First-principles data

r²SCAN gives Au6Co3La14 [#156] an average QTAIM atomic volume of La of 26.8 Å3, an average QTAIM atomic volume of Co of 27.6 Å3 and an average QTAIM atomic volume of Au of 36.7 Å3.